DFT results

* LiNb(PO₄)₂ in No. 12: r2SCAN+SOC r2SCAN gap with the coupling 3.30 eV